We ran r²SCAN+rVV10 on monoclinic LiHo(CN₂)₂ (space group C2/m) and found that its density is 4.22 g/cm³. When rhombohedral BaCaTi₂O₆ (space group R3) is calculated with r2SCAN, the density is 4.99 g/cm³, the energy above competing phases is 44 meV/atom and the cohesive energy is 6.44 eV/atom. We ran GW (G0W0 from HSE06) on Sr2NF (space group R-3m) (start: HSE06) and found that its theoretical band gap is 3.36 eV. We ran r2SCAN on orthorhombic BaYCuS₃ (space group Cmcm) and found that its volume is 23.1 Å³ per atom. When Cs2BiCrF6 (space group I4/mmm) is calculated with r²SCAN+U, the largest atomic moment is 2.44 μB and the magnetisation is 0.00 T. We ran r2SCAN on rhombohedral Ca₆WMoO₁₂ (space group R3̄) and found that its volume is 13.8 Å³ per atom. When orthorhombic Mg₃Sc₂Si₃O₁₂ (space group Pnma) is calculated with DD-r²SCANH, the theoretical band gap is 8.58 eV. When tetragonal RaCd₂P₂ (space group I4/mmm) is calculated with r²SCAN+rVV10, the net moment is 0.00 μB per atom. When Li2CaOsN4 (space group I-42m) is calculated with PBE, the net moment is 0.00 μB per atom. We ran r²SCAN+rVV10 on monoclinic Cs₅Cd₂Tl₁₀ (space group C2/m) and found that its volume is 38.0 Å³ per atom. We ran r²SCAN+rVV10 on tetragonal NaCuO (space group I4/mmm) and found that its bulk modulus is 55 GPa. When hexagonal CeAuSb (space group P6₃/mmc) is calculated with r2SCAN, the energy of formation is -1.02 eV per atom.